DFT results

Formula  Symmetry  System  Functional  Remark  Surface energy per unit area [J/m²]
(11-20) AuCu surface  No. 187  slab thickness = 8.6 Å  DFT (PBEsol)  doubtful: it includes the strain energy of another functional's geometry  1.2
(010) TaW2CN2 surface  No. 38  slab thickness = 4.4 Å  DFT (PBE)  -  2.7